Computed values

We ran Stillinger-Weber (force field) on HgZn2Te3 (P3m1) and found that its shear modulus (Hill average) is 18.12 GPa, its Young's modulus (Hill average) is 48.41 GPa, its elastic constant C11 is 79.51 GPa, its elastic constant C12 is 38.39 GPa, its elastic constant C13 is 33.68 GPa and its elastic constant C33 is 72.94 GPa.
When Mg2Zn2S3Te (R3m) (+1.5% biaxial strain in the (0001) plane, other dimensions held) is calculated with PBEsol, the lowest optical phonon at the zone centre (negative if imaginary) is 31.86 cm⁻¹.